Simulation summary

Calculations on a Ga atom (bonded to 4 O; 3.88 Å from the defect) at an O vacancy (charge 0; the missing O was bonded to 3 Ga; nearest metals Ga at 1.5 Å, In at 2.2 Å, Ga at 2.8 Å, Ga at 2.9 Å and Ga at 3.4 Å) in amorphous In-Ga mixed oxide with a molar In-to-Ga ratio of 1:2 with LAK on r²SCAN geometries (remark: such values missed their lab check; a learned potential made the glass) yield a nuclear quadrupole coupling constant C_Q of ⁷¹Ga of 23.5 MHz.
Calculations on a Ga atom (bonded to 4 O at 1.81 to 1.87 Å) in Ga2O3 in the amorphous phase (no defects, quench #7) with r²SCAN with semicore states (remark: such values missed their lab check; a learned potential made the glass) yield a nuclear quadrupole coupling constant C_Q of ⁷¹Ga of 10.4 MHz.